Calculated properties

low-density amorphous InGaZnO4 (5.24 g/cm³), Ga atom (neighbours O at 1.83, 1.83, 1.86 and 1.88 Å; nearest metal Ga at 2.97 Å; 3.51 Å from the defect) at interstitial H (charge +1; as a hydroxyl; nearest metals In at 2.6 Å, Zn at 2.6 Å, Ga at 2.7 Å, In at 2.8 Å and Zn at 2.8 Å) by r2SCAN (remark: such values missed their lab check; a learned potential made the glass) -> ⁷¹Ga C_Q 7.0 MHz, electric field gradient asymmetry parameter 0.58